Calculated properties

r²SCAN+rVV10 run on pristine (001) facet of C54-type TiSi2, C atom (in C3H9Pt; bonded to 3 H and Pt, and to Ti of the surface; one of 2 alike) of reacted Pt(MeCp)Me3 (split into C3H9Pt (on Si and Ti) and C6H7 (on Ti)), coverage 0.64 per nm² (remark: the thin slab distorts; the surface is metastable, as it has a lower form; other products may be lower) finished: d_min(C–H) = 1.09 Å, longest C–H bond length = 1.13 Å, bonded C–Pt distance = 2.13 Å, length of the C-Ti bond to the substrate = 2.34 Å, perpendicular height above the outermost heavy atom of the adsorbate-free substrate = 2.3 Å
DLPNO-CCSD(T)/CBS//B3LYP-D4 plus ωB97M-V/SMD solvation run on acidic Si–O hydrolysis (cluster: Si(OH)3-OSiH3, model for: SiO2, etchant: aq. H3O⁺), 2 further explicit waters, etchant at 1 mol/L, associative path (remark: this method missed its lab check; probably too high, as the hydronium must stay beside the bond) finished: largest free energy barrier at 25 °C measured from the reactants or any preceding minimum = 85.8 kJ mol⁻¹, log10 of the Eyring rate constant per bond (s⁻¹) at 25 °C and 1 M etchant = -2.2
PBEsol at r²SCAN's lattice run on zircon-type hafnium orthosilicate, (H_i + H_i) complex, charge -2, C2 symmetry, local vibrational mode: the 3rd highest of 4, shared by the defect's H and H finished: harmonic vibrational frequency = 1296 cm-1
ωB97M-V//ωB97X-D3(BJ) run on gas-phase dissociative ionization e⁻ + Hdmae → CH2NMe2 + CH2OH⁺ + 2 e⁻, parent molecule: 2-dimethylaminoethanol finished: thermochemical threshold Eth(0 K) = 10.81 eV